DFT results

Crystal & Space group & System & Method & Result \\
\hline
As$_{3}$Cd$_{2}$PSn$_{2}$ & C2, No. 5 & (40$\bar{1}$) facet & r2SCAN meta-GGA & surface energy per unit area 0.67 J/m2 \\
InGa2As3 & Cc & - & HSE06 hybrid DFT & theoretical bandgap 1.00 eV \\